Computed values

[r²SCAN] TaSeO5 [No. 1]: elastic stiffness C24 = -20.1 GPa, elastic stiffness C25 = -7.2 GPa, elastic stiffness C26 = 17.7 GPa, elastic stiffness C34 = 25.6 GPa, elastic stiffness C35 = 10.5 GPa, elastic stiffness C36 = 4.6 GPa